Simulation summary

r²SCAN gives Sc5Ir4Au in P4/mmm a reflectivity at 450 nm of 31 %, a reflectivity at 550 nm of 52 %, a reflectivity at 633 nm of 64 % and a reflectivity at 650 nm of 66 %.